Computed values

The fluorine-vacancy pair (FO–VO) in hexagonal La2O3 [#164] (charge -1, spin 1, on the O site with 6 La at a mean 2.73 Å and the O site with 4 La at a mean 2.39 Å, about Cs symmetry, nucleus: La with 6 O at 2.41 to 3.04 Å, with the most spin) was studied in r2SCAN on HSE06 geometries (remark: hardly checked against measurements for such a metal; the orbital term is left out, and may be large; the isotropic part lacks core polarization), where its isotropic ¹³⁹La hyperfine coupling a equals 210 MHz and its axial ¹³⁹La hyperfine coupling b (A∥ = a + 2b) equals 8.62 MHz. A gain peak (mostly the umbrella of CH3 bonded to Si) in the infrared difference spectrum (after less before, reacting groups only, field normal to the surface, 20 cm-1 line width) of the step O-H* + SiMe3(NMe2) → O-SiMe3* + HNMe2 on TiN(111) with one monolayer of O continuing the lattice at the next N sites, every third O carrying H (0.9 nm² cell) was studied in r2SCAN+rVV10 (remark: such values missed their lab check in r2SCAN+rVV10; an idealized termination; the product may have lower forms), where its harmonic wavenumber equals 1266 cm-1. An O atom (bonded to 3 In and 1 Ga at 1.98 to 2.31 Å) in amorphous mixed oxide of indium, gallium and zinc in the atomic proportions 3:2:1 (defect-free, quenched sample 5) was studied in LAK on r2SCAN geometries (remark: such values missed their lab check; a learned potential made the glass), where its quadrupole coupling C_Q of ¹⁷O equals 1.81 MHz. the bond-breaking step that turns adsorbed SiCl3CH3 into adsorbed SiCl2CH3 plus chlorine adatom on Co/Si-terminated CoSi2(110) was studied in harmonic transition-state theory on r2SCAN+rVV10//rev-vdW-DF2 (remark: the same calculation in rev-vdW-DF2 missed its lab check on barriers), where its log10 of the forward rate constant in s⁻¹ (200 °C) equals 5.1, its log10 of the forward rate constant in s⁻¹ (300 °C) equals 6.2, its log10 of the forward rate constant in s⁻¹ (400 °C) equals 7.1, its log10 of the backward rate constant in s⁻¹ (300 °C, per site at unit coverages) equals -1.8 and its log10 of the reaction probability per collision from the gas (300 °C) equals -5.7. Within transition-state theory on RPBE//r2SCAN+rVV10, the reaction Ga-N-H* + AlMe3 → Ga-N-AlMe2* + CH4 (next cycle's ligand exchange; following N-H* + GaMe3 → N-GaMe2* + CH4 and then N-GaMe2* + NH3 → N-GaMe(NH2)* + CH4 and then N-GaMe(NH2)* + NH3 → N-Ga(NH2)2* + CH4; the grafted Ga is bonded to one N and one NH2 of the surface) on β-phase Si3N4(0001) at coverages of 6.0 NH2 nm⁻² and 6.0 NH nm⁻² (1.50 nm² cell) (remark: r2SCAN+rVV10 missed its lab check on barriers) is found to have a log10 of the rate of crossing the barrier in s⁻¹ (from the gas at 1 Torr, per free site, 400 °C) of -3.8, a log10 of the rate constant of crossing the barrier in s⁻¹ (from the adsorbed state, 100 °C) of -3.9, a log10 of the rate constant of crossing the barrier in s⁻¹ (from the adsorbed state, 200 °C) of -0.1, a log10 of the rate constant of crossing the barrier in s⁻¹ (from the adsorbed state, 300 °C) of 2.3 and a log10 of the rate constant of crossing the barrier in s⁻¹ (from the adsorbed state, 400 °C) of 4.0. Within PBEsol on HSE06 geometries, the yttrium-nitrogen pair (Y_Al–N_i) in 2H-AlN (charge 0, spin 1/2, about Cs symmetry, nucleus: N with 4 Al at 1.85 to 1.91 Å, 2.72 Å from the atom with the most spin, mean of 2 alike) is found to have an isotropic ¹⁴N hyperfine coupling a of 2.29 MHz, an axial ¹⁴N hyperfine coupling b (A∥ = a + 2b) of 0.99 MHz, a quadrupole coupling eQVzz/h of ¹⁴N of -0.63 MHz and a net spin on the atom (in its Voronoi cell) of 0.017 electrons. Within r2SCAN with semicore states, an O atom (bonded to 1 In and 2 Ga at 1.85 to 2.20 Å) in amorphous In-Ga-Zn oxide (In:Ga:Zn = 1:2:1) (defect-free, quenched sample 6) (remark: such values missed their lab check; a learned potential made the glass) is found to have a quadrupole coupling C_Q of ¹⁷O of 2.89 MHz. Within r2SCAN+rVV10//rev-vdW-DF2, the elementary step HCOOH* → HCOO* + H* on the Rh(111) surface precovered by 2.5 Me-amd nm⁻² (1.57 nm² cell, Me-amd: N,N'-dimethylacetamidinate) (remark: the same calculation in rev-vdW-DF2 missed its lab check on clean surfaces' barriers; any barrier to entering the layer is left out; the slab's lower magnetic state isn't used) is found to have an energy of the transition state relative to the gas-phase reactant of -0.65 eV. an N vacancy with added H near the interface of Si3N4 on the polar faces of GaN (1.4 Å into the amorphous Si3N4 from interface 2, the N face, (000-1), of GaN against Si3N4) was studied in r²SCAN (remark: one site in one model; one charge is only metastable; the passivant doesn't stay bonded at the defect; its depth differs with its charge; the same calculation in HSE06 missed its lab check), where its transition level above valence band of GaN (+2/+1) equals 3.60 eV. Within ωB97M-V//r2SCAN+rVV10, the reaction O-Mn(iPr-amd)* + NH3 → O-Mn(NH2)* + HiPr-amd (co-reactant's ligand exchange; following O-H* + Mn(iPr-amd)2 → O-Mn(iPr-amd)* + HiPr-amd; the grafted Mn is bonded to one O and one OH of the surface; iPr-amd = N,N'-diisopropylacetamidinato) on alpha-cristobalite SiO2 (101) surface, single silanol coverage 4.9 /nm² (1.63 nm² cell) (remark: not checked against measurements; other bonds change too) is found to have a reaction energy (from the separated reactants to the separated products) of -0.06 eV. Within r2SCAN-D4/SMD//B3LYP-D4, the aqueous cleavage of the Si-N bond of Si(CH3)(NH2)2-NHSiH3 (a cluster model of SiCN) by F⁻ with NH4⁺ (3 further explicit waters, etchant at 1 mol/L, its parts already together, an alternative to the lowest path found, associative path) (remark: this method missed its lab check; ωB97M-V's Si-N barriers are far below those from measured etch rates) is found to have a Gibbs energy barrier at 25 °C (largest rise from the reactants or any minimum reached first) of 81.3 kJ/mol. A surface Ge atom (bonded to H and 2 Ge, and to C of the adsorbate; 1.5 Å below the adsorbate-free surface's top heavy atom) beside reacted hexafluorobutadiene (inserted into a surface Ge-Si bond) on Si0.5Ge0.5(100) with OH and H coadsorbed at the Si and Ge sites, respectively, of every dimer, on alternate sides of the row (coverage 0.82 per nm²) was studied in PBEsol ΔSCF on r2SCAN+rVV10 geometries (remark: its lab check passed, but had no case like this; one random arrangement of the alloy; a 3p hole stands in for the 3d one; other products may be lower), where its core-level Ge 3d5/2 binding energy (from the vacuum level of the adsorbate-free surface, calibrated to one measured line) equals 33.94 eV and its core-level Ge 3d5/2 binding-energy shift (relative to the substrate's own line) equals 0.57 eV.